First-principles data

Crystal, Case, Functional, Remark, Result
amorphous gallium zinc oxide with an atomic Ga:Zn ratio of 5:1, "Ga atom (bonded to 4 O and 1 H; to 5 O without the defect; 2.13 Å from the defect) at an O vacancy holding two H (charge 0; as two H on metals; the missing O was bonded to 3 Ga; nearest metals Ga at 1.8 Å, Ga at 2.1 Å, Ga at 2.2 Å, Ga at 3.1 Å and Zn at 3.4 Å)", r²SCAN, such values missed their lab check; a learned potential made the glass, ⁷¹Ga quadrupole coupling constant (C_Q) 30.5 MHz; electric-field-gradient (EFG) asymmetry η 0.65
amorphous indium gallium oxide with an atomic In:Ga ratio of 1:5, "Ga atom (bonded to 5 O; 3.25 Å from the defect) at interstitial H (charge -1; as a hydroxyl; nearest metals Ga at 2.2 Å, Ga at 2.3 Å, In at 2.7 Å, Ga at 3.3 Å and Ga at 3.6 Å)", LAK on r2SCAN geometries, "such values missed their lab check; a learned potential made the glass; the structure isn't a minimum in HSE06; it may ionize in a larger cell; metals trap two of the electrons, and in HSE06 such forms are almost never as stable as charge +1", ⁷¹Ga quadrupole coupling constant (C_Q) 15.5 MHz